Computed values

gaseous ReH3, name: rhenium trihydride / ωB97X-D3(BJ) (remark: a ground state's spin is unsure) / shortest Re-H distance (center to ligand) 1.680 Å / longest Re-H distance (center to ligand) 1.770 Å / smallest H-Re-H angle 83 degrees / largest H-Re-H angle 139 degrees